DFT results

[r2SCAN+rVV10] isolated slab with 6 metal-atom layers built from bulk P21/c Hf₀.₅Zr₀.₅O₂ in the (100) orientation, Hf and Zr ordered on alternate planes, 1 peroxide-forming O added to each side of the 27 Å² slab cell (remark: not checked against measurements): mean bond length of peroxide O bound to 2 cations (at the face with the higher vacuum level) = 2.16 Å, mean Bader charge of peroxide O bound to 2 cations (at the face with the higher vacuum level) = -0.69 e
[r2SCAN+rVV10] free-standing HfO₂ slab (parent phase: polar orthorhombic Pca21, orientation: (100), cation layers: 6), polar axis ∥ c, 2 O_ads (peroxide)/25 Å² on each face (remark: not checked against measurements): mean bond length of peroxide O bound to 2 cations (at the surface) = 2.12 Å, mean Bader charge of peroxide O bound to 2 cations (at the surface) = -0.69 e
[r2SCAN+rVV10] isolated slab with 5 metal-atom layers built from bulk P21/c ZrO₂ in the (111) orientation, 1 O adsorbed as peroxide per 49 Å² cell on each surface (remark: not checked against measurements): mean bond length of peroxide O bound to 2 cations (at the surface) = 2.27 Å, mean Bader charge of peroxide O bound to 2 cations (at the surface) = -0.70 e